When ordered Cs0.25K0.25Rb0.5NaTe (I4mm) is calculated with HLE16 (remark: doubtful), the harmonic mean of the directional hole effective masses is 1.735 m0.